Calculated properties

DFT-r2SCAN predicts that Hf3TiC3N (space group Amm2) has a formation energy of -1.39 eV per atom. DFT-HSE06 predicts that LiGaSnSe4 (space group I-4) has a formation energy of -0.76 eV per atom. DFT-PBEsol predicts that PbZnOTe (space group P63mc) has a formation energy of -0.76 eV per atom. DFT-PBEsol gives Mg2RuPdZn (space group Imm2) a formation energy of -0.13 eV per atom. DFT-HSE06 predicts that HfReSe3Te (space group Pm) (remark: doubtful: it includes the strain energy of another functional's geometry) has a formation energy of -0.62 eV per atom. PET-OMAD-S (machine-learned potential) predicts that Ga2InPAs2 (space group Imm2) has a formation energy of -0.29 eV per atom. DFT (LDA) predicts that CrFBr2 (space group Immm) (remark: doubtful: it includes the strain energy of another functional's geometry) has a formation energy of -1.54 eV per atom. RPA@r2SCAN gives YAl3O6 (space group R-3) a formation energy of -3.33 eV per atom.